{"formula": "Fe₄CrLu₂Ca₃C₁₀", "sg": "Amm2, No. 38", "case": "double counting: fixed, bands: r2scan, kelvin: 600", "xc": "r²SCAN+DMFT at 600 K with a fixed double counting, paramagnetic", "band gap of the paramagnetic state from DMFT [eV]": 0.0, "DMFT long-time local moment along one axis in the paramagnetic state, maximum over sites [μ_B]": 0.90, "highest DMFT-calculated instantaneous local moment along the quantization axis [μ_B]": 2.10}
{"formula": "PdVSi", "sg": "Pnma, No. 62", "case": "double counting: fixed, bands: pbesol, kelvin: 600", "xc": "PBEsol+DMFT at 600 K with a fixed double counting, paramagnetic", "band gap of the paramagnetic state from DMFT [eV]": 0.0, "DMFT mass enhancement": 1.73, "linear specific-heat coefficient γ (DMFT, per f.u.) [mJ/(mol K²)]": 9.3, "DMFT long-time local moment along one axis in the paramagnetic state, maximum over sites [μ_B]": 0.83, "highest DMFT-calculated instantaneous local moment along the quantization axis [μ_B]": 2.12}
{"formula": "FeMnB₂", "sg": "Amm2, No. 38", "case": "double counting: fixed, bands: pbesol, kelvin: 600", "xc": "PBEsol+DMFT at 600 K with a fixed double counting, paramagnetic", "band gap of the paramagnetic state from DMFT [eV]": 0.0, "long-lived local magnetic moment (DMFT) [μ_B]": 1.55, "equal-time local moment from DMFT [μ_B]": 2.38}
{"formula": "BiTi₂CsTe", "sg": "I4mm, No. 107", "case": "double counting: fixed, bands: pbesol, kelvin: 600", "xc": "PBEsol+DMFT at 600 K with a fixed double counting, paramagnetic", "band gap of the paramagnetic state from DMFT [eV]": 0.0, "DMFT mass enhancement": 1.98, "linear specific-heat coefficient γ (DMFT, per f.u.) [mJ/(mol K²)]": 41.7, "DMFT long-time local moment along one axis in the paramagnetic state, maximum over sites [μ_B]": 0.96, "highest DMFT-calculated instantaneous local moment along the quantization axis [μ_B]": 1.86}
{"formula": "Sn₉Ni₃Co₉Zr₈Sc", "sg": "P31m, No. 157", "case": "double counting: fixed, bands: r2scan, kelvin: 600", "xc": "r²SCAN+DMFT at 600 K with a fixed double counting, paramagnetic", "band gap of the paramagnetic state from DMFT [eV]": 0.0}
{"formula": "V₆Sr₅O₁₈", "sg": "Cmmm, No. 65", "case": "double counting: following, bands: r2scan, kelvin: 600", "xc": "r²SCAN+DMFT at 600 K, paramagnetic", "band gap of the paramagnetic state from DMFT [eV]": 0.0, "DMFT mass enhancement": 1.42, "highest DMFT-calculated instantaneous local moment along the quantization axis [μ_B]": 1.51}
{"formula": "Al₄Mn₄WTaSi₈", "sg": "Cmmm, No. 65", "case": "double counting: fixed, bands: pbesol, kelvin: 600", "xc": "PBEsol+DMFT at 600 K with a fixed double counting, paramagnetic", "band gap of the paramagnetic state from DMFT [eV]": 0.0, "DMFT mass enhancement": 1.14, "linear specific-heat coefficient γ (DMFT, per f.u.) [mJ/(mol K²)]": 7.8, "long-lived local magnetic moment (DMFT) [μ_B]": 0.20, "highest DMFT-calculated instantaneous local moment along the quantization axis [μ_B]": 1.79}
{"formula": "Ni3Pd5Ag", "sg": "I4mm", "case": "double counting: fixed, bands: r2scan, kelvin: 600", "xc": "r²SCAN+DMFT at 600 K with a fixed double counting, paramagnetic", "band gap of the paramagnetic state from DMFT [eV]": 0.0, "DMFT long-time local moment along one axis in the paramagnetic state, maximum over sites [μ_B]": 0.70, "highest DMFT-calculated instantaneous local moment along the quantization axis [μ_B]": 1.04}
{"formula": "V₄ZrCu₁₂Se₁₆", "sg": "I-43m, No. 217", "case": "double counting: fixed, bands: r2scan, kelvin: 600", "xc": "r²SCAN+DMFT at 600 K with a fixed double counting, paramagnetic", "band gap of the paramagnetic state from DMFT [eV]": 0.0, "DMFT long-time local moment along one axis in the paramagnetic state, maximum over sites [μ_B]": 1.04, "highest DMFT-calculated instantaneous local moment along the quantization axis [μ_B]": 1.97}
{"formula": "HgAu₃V₁₀Nb₂", "sg": "Pmmm, No. 47", "case": "u: 4.5, double counting: fixed, bands: r2scan, kelvin: 600", "xc": "r²SCAN+DMFT at 600 K with U = 4.5 eV and a fixed double counting, paramagnetic", "band gap of the paramagnetic state from DMFT [eV]": 0.0, "DMFT mass enhancement": 1.42, "linear specific-heat coefficient γ (DMFT, per f.u.) [mJ/(mol K²)]": 100.5, "DMFT long-time local moment along one axis in the paramagnetic state, maximum over sites [μ_B]": 0.51, "highest DMFT-calculated instantaneous local moment along the quantization axis [μ_B]": 1.95}
{"formula": "Ti4Cr2Ge5", "sg": "Ibam", "case": "double counting: fixed, bands: pbesol, kelvin: 600", "xc": "PBEsol+DMFT at 600 K with a fixed double counting, paramagnetic", "band gap of the paramagnetic state from DMFT [eV]": 0.0, "DMFT mass enhancement": 1.44, "linear specific-heat coefficient γ (DMFT, per f.u.) [mJ/(mol K²)]": 29.4, "long-lived local magnetic moment (DMFT) [μ_B]": 0.77, "equal-time local moment from DMFT [μ_B]": 2.18}
{"formula": "Fe₃Ti₃N", "sg": "Fd-3m, No. 227", "case": "double counting: fixed, bands: pbesol, kelvin: 600", "xc": "PBEsol+DMFT at 600 K with a fixed double counting, paramagnetic", "band gap of the paramagnetic state from DMFT [eV]": 0.0, "DMFT mass enhancement": 1.73, "linear specific-heat coefficient γ (DMFT, per f.u.) [mJ/(mol K²)]": 31.5, "DMFT long-time local moment along one axis in the paramagnetic state, maximum over sites [μ_B]": 0.89, "highest DMFT-calculated instantaneous local moment along the quantization axis [μ_B]": 1.99}
{"formula": "ZnPt₂Ni", "sg": "P4/mmm, No. 123", "case": "double counting: fixed, kelvin: 600", "xc": "PBEsol+DMFT at 600 K with a fixed double counting, paramagnetic", "band gap of the paramagnetic state from DMFT [eV]": 0.0, "DMFT mass enhancement": 1.60, "linear specific-heat coefficient γ (DMFT, per f.u.) [mJ/(mol K²)]": 16.4, "DMFT long-time local moment along one axis in the paramagnetic state, maximum over sites [μ_B]": 0.30, "highest DMFT-calculated instantaneous local moment along the quantization axis [μ_B]": 1.04}
{"formula": "Al₂Co₃Y", "sg": "P6/mmm, No. 191", "case": "double counting: fixed, bands: r2scan, kelvin: 600", "xc": "r²SCAN+DMFT at 600 K with a fixed double counting, paramagnetic", "band gap of the paramagnetic state from DMFT [eV]": 0.0, "DMFT mass enhancement": 1.50, "linear specific-heat coefficient γ (DMFT, per f.u.) [mJ/(mol K²)]": 22.1, "DMFT long-time local moment along one axis in the paramagnetic state, maximum over sites [μ_B]": 0.30, "highest DMFT-calculated instantaneous local moment along the quantization axis [μ_B]": 1.37}
{"formula": "Ru2WO6", "sg": "P-421m", "case": "double counting: fixed, bands: pbesol, kelvin: 600", "xc": "PBEsol+DMFT at 600 K with a fixed double counting, paramagnetic", "band gap of the paramagnetic state from DMFT [eV]": 0.0, "DMFT mass enhancement": 1.79, "linear specific-heat coefficient γ (DMFT, per f.u.) [mJ/(mol K²)]": 21.2, "DMFT long-time local moment along one axis in the paramagnetic state, maximum over sites [μ_B]": 0.67, "highest DMFT-calculated instantaneous local moment along the quantization axis [μ_B]": 1.52}
{"formula": "Nb2SiC", "sg": "P63/mmc", "xc": "PBEsol+DMFT at 600 K with a fixed double counting, paramagnetic", "band gap of the paramagnetic state from DMFT [eV]": 0.0, "DMFT mass enhancement": 1.06, "linear specific-heat coefficient γ (DMFT, per f.u.) [mJ/(mol K²)]": 3.3, "highest DMFT-calculated instantaneous local moment along the quantization axis [μ_B]": 1.69, "DMFT long-time local moment along one axis in the paramagnetic state, maximum over sites [μ_B]": 0.09}